With r2SCAN ΔSCF, we obtain for a Ga atom (neighbours O at 1.83, 1.84 and 1.85 Å; H at 1.63 Å; nearest metal Ga at 2.75 Å; 1.63 Å from the defect) at an O vacancy holding one H (charge +1; as H on metal; the missing O was bonded to 3 Ga; nearest metals Ga at 1.8 Å, Ga at 1.8 Å, Ga at 2.2 Å, Ga at 3.5 Å and Ga at 3.9 Å) in amorphous InGaO_x (In/Ga = 1/5) (remark: not checked against measurements; a learned potential made the glass; without the cell's charged background, about 0.2 eV higher per unit of positive charge) a core-level Ga 2p binding-energy shift (relative to its element's mean in the defect-free film) of 0.32 eV. Calculations on As on N's site in BN [F-43m] (neutral, 1e20 defects/cm³) with HSE06 (partly with r2SCAN force constants) + T-matrix and Boltzmann transport (remark: the same calculation in r2SCAN missed its lab check) yield a reduction of the lattice thermal conductivity at 300 K of 60 % and an added thermal resistivity at 300 K of 1.7 m K/kW. With PBEsol on HSE06 geometries, we obtain for the V(O)–C(N) center in sinoite (disilicon dinitride oxide) (charge +2, spin 1/2, about C1 symmetry, nucleus: O with 2 Si at 1.61 to 1.63 Å, 2.77 Å from the atom with the most spin) an isotropic ¹⁷O hyperfine coupling a of -17.7 MHz, an axial ¹⁷O hyperfine coupling b (A∥ = a + 2b) of -3.99 MHz, a quadrupole coupling eQVzz/h of ¹⁷O of -4.76 MHz and a net spin on the atom (in its Voronoi cell) of 0.027 electrons. With HSE06 on r2SCAN geometries, we obtain for a Zn atom (bonded to 4 O at 1.90 to 2.10 Å) in amorphous InGaZnO4 of low density (5.24 g/cm³) (defect-free, quenched sample 8) (remark: such values missed their lab check; a learned potential made the glass) a quadrupole coupling C_Q of ⁶⁷Zn of -23.9 MHz. With harmonic transition-state theory on optB88-vdW//rev-vdW-DF2, we obtain for the reaction cod* + O* → cyclo[CCH2CH2CHCHCH2CH2CH]* + OH* on Ir(111) (cod: 1,5-cyclooctadiene) (remark: the same calculation in rev-vdW-DF2 missed its lab check on barriers) a log10 of the forward rate constant in s⁻¹ (200 °C, per site at unit coverages) of 3.7, a log10 of the forward rate constant in s⁻¹ (300 °C, per site at unit coverages) of 5.4, a log10 of the forward rate constant in s⁻¹ (400 °C, per site at unit coverages) of 6.5 and a log10 of the backward rate constant in s⁻¹ (300 °C, per site at unit coverages) of 4.3. Calculations on the reaction MoO2Br2 → MoO2Br* + Br* at a full inhibitor layer of acetylacetone (enol) (bound by Hacac → C5H7O2* + ½ H2; 3.3 per nm²) on Mo (110), bare (at a gas pressure of 10 Pa, in a 1.54 nm² simulation cell) with transition-state theory on rev-vdW-DF2//r2SCAN+rVV10 (remark: not checked against measurements; from a constrained structure, not a true saddle; the adsorbed precursor is ionized, so this holds only at about one per cell; the inhibitors move aside, over an unknown barrier; the top may be a constrained point on the way into the layer; with estimated vibrations) yield a log10 of the rate constant of the reaction from the adsorbed state in s⁻¹ (400 °C) of -5.0. With HSE06-D3(BJ)//r2SCAN+rVV10, we obtain for the reaction Si2H6(g) + H* → Si2H5* + H2(g) (exchange with a surface group; the molecule's Si atom gives one of its own H atoms to the leaving group, and takes the surface's) at a surface Ge atom next to Si on (2×1) phase of H-covered Si(001) (2.36 nm² surface cell) (remark: not checked against measurements) an activation barrier (from the adsorbed state) of 2.26 eV, a transition-state energy (relative to the separated reactants) of 1.72 eV, a reverse barrier (from the adsorbed products) of 2.41 eV and an overall barrier (largest rise from any state to a later one, desorption included) of 2.26 eV. With PBEsol at r2SCAN's lattice, we obtain for C on Si's site next to interstitial O in α-quartz SiO2 [P3221] (charge 0, C1 symmetry) a mean distance from C to 4 O neighbours (for the defect's C) of 1.390 Å and a bond length O-C (the 4th shortest at the defect) of 1.409 Å. With r2SCAN-D4//ωB97X-D3(BJ), we obtain for the gas-phase dissociative ionization e⁻ + Mg(NMe2) → Mg⁺ + NMe2 + 2 e⁻ (remark: not checked against measurements) a thermochemical threshold energy at 0 K of 8.71 eV. With harmonic transition-state theory on rev-vdW-DF2, we obtain for the reaction Ru(dmpd)* → Ru* + dmpd* on Ru(0001) (dmpd: 2,4-dimethylpentadienyl) (remark: this method missed its lab check on barriers; the barrier may be too low, as DFT didn't follow the whole path) a log10 of the forward rate constant in s⁻¹ (200 °C) of 4.7, a log10 of the forward rate constant in s⁻¹ (300 °C) of 6.0, a log10 of the forward rate constant in s⁻¹ (400 °C) of 6.8 and a log10 of the backward rate constant in s⁻¹ (300 °C, per site at unit coverages) of 2.7. With PBEsol at r2SCAN's lattice, we obtain for the H(i)–In(Hf) center in monoclinic hafnium oxide (C1-symmetric defect with net charge 0) a bond length H-O (at the defect) of 0.992 Å and a distance H···O (to the nearest acceptor that the defect's H faces) of 1.941 Å. Calculations on O(i) migration in palladium silicide [P-62m, hexagonal] with PBEsol on rescaled r2SCAN geometries (remark: not checked against measurements; reaching this path from the most stable site may cost more) yield a migration barrier for diffusion in three dimensions (without zero-point energy) of 1.51 eV and a migration barrier for diffusion in three dimensions (with zero-point energy from r2SCAN) of 1.54 eV. Calculations on the point defect Al(Zr) in HZO [Cmmm, orthorhombic] with r2SCAN with HSE06 band edges (remark: a further charge may be stable; this method missed its lab check) yield a highest stable charge of 1 e and a lowest stable charge of -1 e. Calculations on a C atom (bonded to 3 H and O; one of 4 alike) of intact adsorbed Hf(OMe)4 on bare (110)-oriented tungsten surface (surface concentration Γ = 0.88 nm⁻²) with PBEsol ΔSCF on r2SCAN+rVV10 geometries (remark: not checked against measurements) yield a core-level C 1s binding-energy shift (relative to C bonded to 3 H and O in gaseous Hf(OMe)4, after adding the adsorbate-free surface's work function) of -1.02 eV. Calculations on Hf(MeCp)2Me(OMe) adsorbed on hydroxylated anatase TiO2(001), with 4.7 terminal OH per nm² (non-dissociative adsorption, θ = 0.39 nm⁻²) with HSE06-D3//r2SCAN+rVV10 (remark: not checked against measurements; the real surface's reconstruction is left out) yield an adsorption energy (negative if bound) of -1.41 eV. Calculations on the bond-breaking step that turns adsorbed CH3CH into adsorbed CH2CH plus hydrogen adatom on Al/Rh-terminated RhAl(110) with RPBE//rev-vdW-DF2 (remark: not checked against measurements) yield a reaction energy (each species adsorbed separately) of -0.18 eV.